Simulation summary

With GGA-PBEsol, we obtain for Fe₂Ni (space group Cmcm, orthorhombic) a ΔHf of 0.02 eV atom⁻¹.
Calculations on CdHfNbC (space group P2/m, monoclinic) with OFR2 yield a ΔHf of -0.53 eV atom⁻¹.